DFT results

r²SCAN predicts that neutral antisite Ag on the Pd sublattice (AgPd) in ScPdAg [Cmcm] (36-site supercell) has a density of states within about 0.4 eV of the Fermi level of 0.463 states/eV per atom. WC gives Hf replacing Y (HfY) (site 1 of 2) in YSi₃ [I4/mmm] (x_Hf = 25%) a density of states within about 0.4 eV of the Fermi level of 0.417 states/eV per atom.